Calculated properties

SnGeSi2 in I-42d by r²SCAN (remark: signs depend on the cell's orientation) => electro-optic coefficient r63 -0.23 pm/V, electro-optic coefficient r41 -0.17 pm/V
monoclinic GaF2 in #15 by r²SCAN => dimensionless Fröhlich coupling strength for electrons 4.63, binding energy of the electron polaron 165 meV, polaron mass for electrons 1.9 m₀, Fröhlich coupling constant α for holes 8.47, average energy of the polar longitudinal-optic modes 33 meV